DFT results

## monoclinic carbon tetrabromide (space group C2/c), under 4 GPa
vdW-DF2 results
harmonic mean of the directional hole effective masses: 3.523 m0

## YBrClI (space group P-1), +0.5% axial strain in the [010] direction
rVV10 results
harmonic mean of the directional hole effective masses: 3.679 m0
strain energy: 0.124 meV atom⁻¹
longitudinal stress in uniaxial tension (+) or compression (−): 0.251 GPa

## SrPdTe (space group I41md)
r2SCAN results
remark: doubtful: the gap is so narrow that the bands may be inverted
harmonic mean of the directional hole effective masses: 0.406 m0

## TlPbI2Br (space group Pmmm), under 0.5 GPa
PBEsol results
harmonic mean of the directional hole effective masses: 0.289 m0

## LaBiGeN2O2 (space group P3m1)
r2SCAN results
harmonic mean of the directional hole effective masses: 1.030 m0

## LaBi2O4Cl (space group P4/mmm), +1% biaxial strain in the (001) plane, other dimensions held
vdW-DF-C09 results
harmonic mean of the directional hole effective masses: 1.066 m0

## BaHfAsPO8 (space group Cm), +2.4% (100) biaxial strain, out-of-plane dimension fixed
r2SCAN results
remark: doubtful
harmonic mean of the directional hole effective masses: 3.857 m0

## C4H4Cl2HgN2O (space group P21/c), under 3 GPa
SCAN+rVV10 results
remark: doubtful
harmonic mean of the directional hole effective masses: 6.873 m0